Computed values

Compound	Symmetry	Case	Theory	Remark	Result
clean Ir(111)	-	ordered monolayer of the phosphonic acid C11H23O3P (R-PO(OH)2 → RPO3H* + ½ H2, R = undec-10-enyl)	BEEF-vdW on rev-vdW-DF2 geometries	not checked against measurements; a thicker slab probably binds a little more strongly; a small difference, which magnifies errors	reaction energy ΔE$_{r}$ per molecule inserted into the monolayer (from 3.93 to 4.49 molecules/nm², negative if downhill) -0.1 eV; reaction energy ΔE$_{r}$ per molecule inserted into the monolayer (from 4.49 to 5.24 molecules/nm², negative if downhill) -1.2 eV
BN	F$\bar{4}$3m	B-site C, charge +1, Td symmetry	HSE06 at r2SCAN's lattice	-	average distance between the defect C atom and 4 neighboring N atoms 1.503 angstrom
TiSi$_{2}$	Cmcm	Cl interstitial, under 1 bar of Cl2, if no compound forms	RPBE on rescaled r2SCAN geometries	not checked against measurements	base-10 logarithm of the solid solubility of chlorine at 100 °C in atoms per matrix atom -85.8; base-10 logarithm of the solid solubility of chlorine at 400 °C in atoms per matrix atom -49.9; base-10 logarithm of the solid solubility of chlorine at 800 °C in atoms per matrix atom -33.2
ZrSi$_{2}$	Cmcm	interstitial vanadium diffusion, axes c < a < b	optB86b-vdW on r2SCAN geometries	-	local magnetic moment on V in the transition state 0 μ_B
Zr at the Rh/TaN coincidence phase boundary, (111) plane of Rh against the Ta-terminated (0001) plane of WC-type TaN	-	one solute atom per 1.00 nm², matched at 16:13 surface cells, rotated by 13.9°, TaN strained by 1.5% and 1.5%	DFT (r2SCAN)	not checked against measurements; an idealized interface, with no sites tried inside the TaN	minimum segregation energy over all sites, relative to a substitutional site in bulk Rh (negative if bound) 0.08 eV
GaP	-	P-site S adjacent to P-site S, charge +1, spin 1/2, about C2v symmetry, nucleus: P with 4 Ga at 2.35 to 2.39 Å, 2.39 Å from the atom with the most spin, mean of 2 alike	DD-PBE0 on HSE06 geometries	this charge is never the stable one; the isotropic part lacks core polarization	isotropic ³¹P hyperfine coupling constant 124 MHz; ³¹P dipolar HFC A$_{dip}$ (A∥ = A$_{iso}$ + 2A_dip) 17.7 MHz
non-crystalline In–Ga–Zn oxide with [In]:[Ga]:[Zn] = 1:3:6	-	Ga atom (bonded to 4 O; 3.90 Å from the defect) at an O vacancy holding one H (charge -1; as H on metal; the missing O was bonded to 1 In, 1 Ga and 2 Zn; nearest metals Zn at 1.6 Å, Zn at 1.8 Å, Ga at 2.2 Å, In at 2.3 Å and Zn at 2.6 Å)	DFT (r2SCAN)	such values missed their lab check; a learned potential made the glass; it may ionize in a larger cell; metals trap two of the electrons, and in HSE06 such forms are almost never as stable as charge +1	C_Q (e²qQ/h) of ⁷¹Ga -7.8 MHz; η$_{Q}$ 0.74
GaN	-	N-site As adjacent to the Li interstitial, in its lowest form at each charge	DFT (r2SCAN)	the pair may not be bound; not checked against measurements	minimum principal component of the elastic dipole tensor, charge state +2, Fermi level at the valence band maximum (positive for expansion) 25.7 eV; middle eigenvalue of the elastic dipole tensor, charge state +2, E$_{F}$ at the valence band maximum (positive for lattice expansion) 27.1 eV; maximum principal elastic dipole, charge +2, E$_{F}$ − E$_{VBM}$ = 0 (positive for expansion) 30.9 eV
hexagonal GeO$_{2}$	-	O-site N adjacent to Ge-site Y, charge 0, spin 1, about C1 symmetry, nucleus: O with 2 Ge at 1.73 to 1.74 Å, 2.78 Å from the atom with the most spin	hybrid DFT (HSE06)	-	isotropic hyperfine parameter a for ¹⁷O -5.01 MHz; electron–nuclear dipolar coupling constant T for ¹⁷O (A∥ = A$_{iso}$ + 2T) -1.35 MHz; ¹⁷O NQCC -7.72 MHz; quadrupolar asymmetry parameter η$_{Q}$ 0.48; spin density integrated over the atom's Voronoi cell 0.016 electrons; N$_{s}$↑ − N$_{s}$↓ in the atom's PAW sphere 0.001 electrons
InP	-	P-site Se adjacent to a P vacancy defect, charge +1, spin 1/2, about C1 symmetry, nucleus: In with 3 P at 2.56 to 2.62 Å and 1 In at 3.29 Å, 4.1 Å from the atom with the most spin	DD-PBE0 on HSE06 geometries	this charge is never the stable one	spin density integrated over the atom's Voronoi cell 0.172 electrons
the reaction (CH3)3CNH2* → CH3C(CH2)(CH3)NH2* + H* on Mo(110) precovered with 2.3 (Cp) per nm²	-	1.75 nm² cell	RPBE//rev-vdW-DF2	the clean surface's cell may differ in width	transition-state destabilisation relative to the clean surface, both energies referenced to the gas (positive = less stable) 0.93 eV
Ga dangling bond back-bonded to three As atoms near the Al$_{2}$O$_{3}$/In$_{0.5}$Ga$_{0.5}$As(110) interface	-	1.2 Å into the In0.5Ga0.5As from interface 1, the upper (110) face of In0.5Ga0.5As against Al2O3, total charge -1, reaction: Ga-H + H in a bond of the channel → bare Ga + H2	DFT (r2SCAN)	one path at one site in one model; the bonds that change differ from those named; not checked against measurements	forward reaction barrier 0.83 eV; backward barrier 0.89 eV; reaction energy, ΔE -0.07 eV